Crystal, Space group, Case, Functional, Remark, Result
2H-TaSe2, P63/mmc, "Ca substituting for Ta, 1 in 8", optB88-vdW, -, average DOS within approximately ±0.4 eV of the Fermi level 0.605 states/eV per atom
Sc3YSb4, #65, "Ca_Sc (site 1 of 2), 1 in 12", HSE06, -, average DOS within approximately ±0.4 eV of the Fermi level 0.123 states/eV per atom
Sc2FeZnC, C2/m, -, r²SCAN, -, average DOS within approximately ±0.4 eV of the Fermi level 0.346 states/eV per atom
AlCa2F8, -, "(100) surface slab, about 13 Å thick (on the ordered crystal's own axes), with Ba for the outermost Ca", HSE06, -, calculated band gap 0.00 eV
Au5Pd4, #139, "(100) surface plane, 12.8 Å film", r²SCAN, doubtful, average DOS within approximately ±0.2 eV of the Fermi level 0.669 states/eV per atom
BiSn2Cu3, #194, "(10-10) surface plane, 7.3 Å film", r²SCAN, -, vacuum work function 4.42 eV
W3V2C2N3, #156, -, r²SCAN, -, cell parameter a 2.850 Å; length of lattice vector c 13.76 Å
AlB5P5As, #6, -, LDA, -, calculated E_LUMO − E_HOMO 0.000 eV
ordered In0.25Al0.75P0.75As0.25, #8, "(010) surface plane, 7.9 Å film", HSE06, -, ionisation energy 6.04 eV
IrYGe, #62, "(010) surface plane, 6.4 Å film", r²SCAN, -, specific surface energy 1.65 J m-2
KHBr2, #140, "(100) surface plane, 10.9 Å film", TASK, -, ionisation energy 7.21 eV
Pd5MnMg4, #123, "(110) surface plane, 4.3 Å film", r²SCAN+rVV10, not the ground state, specific surface energy 1.45 J m-2